Compound  System  Method  Remark  Critical shear stress for interlayer sliding [MPa]
bilayer BN (0° twist, sliding from Ab Bc to Ab Ca)  compressed along the stacking direction at 0.5 GPa, stacking written bottom first, anions in caps  optB86b-vdW  not checked against measurements  319